{"compound": "amorphous Fe70B24P6", "method": "DFT-r2SCAN", "remark": "a learned potential made the glass", "density [g/cm³]": 7.06}